DFT results

Formula; Theory; Remark; Decadic logarithm of k∞ in s⁻¹ at a temperature of 200 °C; Decadic logarithm of k∞ in s⁻¹ at a temperature of 300 °C; Decadic logarithm of k∞ in s⁻¹ at a temperature of 400 °C
gas-phase reaction Te(NEtMe)2 → Te(NHMe)(NEtMe) + C2H4; transition-state theory on ωB97M(2)//PBE0-D3(BJ); not checked against measurements; -16.6; -11.4; -7.7
gas-phase reaction AlH2(NMe2) → AlH + HNMe2; transition-state theory on PBE0-D3(BJ); not checked against measurements; -15.8; -10.6; -6.9
the gas-phase reaction Ti(OtBu)4 → Ti(OH)(OtBu)3 + Me2C=CH2; transition-state theory on r2SCAN-D4//PBE0-D3(BJ); not checked against measurements; -9.1; -5.1; -2.2
gas-phase reaction Hf(OEt)4 → Hf(OH)(OEt)3 + C2H4; transition-state theory on PBE0-D3(BJ); not checked against measurements; -17.0; -11.7; -7.9
gas-phase reaction ZnHF → Zn + HF; transition-state theory on ωB97M(2)//PBE0-D3(BJ); not checked against measurements; -17.6; -12.1; -8.2
gas-phase reaction ZnH(OEt) → ZnH2 + MeCHO; transition-state theory on ωB97M-V//PBE0-D3(BJ); not checked against measurements; -2.6; 0.2; 2.2
gas-phase reaction PH2(OH) → PH + H2O; transition-state theory on ωB97M-V//PBE0-D3(BJ); "not checked against measurements; the products need a change of spin"; -16.6; -11.3; -7.6
gas-phase reaction Pt(MeCp)HMe2 → Pt(MeCp)Me + CH4; transition-state theory on ωB97M-V//PBE0-D3(BJ); "not checked against measurements; the saddle lies below the separated products; a ground state's spin is unsure"; 5.7; 7.0; 8.0
the gas-phase reaction B(NHMe)3 → BH(NHMe)2 + HN=CH2; transition-state theory on CCSD(T)//PBE0-D3(BJ); not checked against measurements; -22.8; -16.6; -12.2
gas-phase reaction SbH2(NH2) → SbH + NH3; transition-state theory on ωB97M-V//PBE0-D3(BJ); "not checked against measurements; the products need a change of spin"; -8.2; -4.4; -1.7
gas-phase reaction ZrCl3(NEtMe) → ZrHCl3 + MeN=CHMe; transition-state theory on r2SCAN-D4//PBE0-D3(BJ); "not checked against measurements; the saddle lies below the separated products"; -5.7; -2.1; 0.2
gas-phase reaction B(NiPr2)3 → B(NHiPr)(NiPr2)2 + propene; transition-state theory on ωB97M(2)//PBE0-D3(BJ); not checked against measurements; -18.3; -12.6; -8.6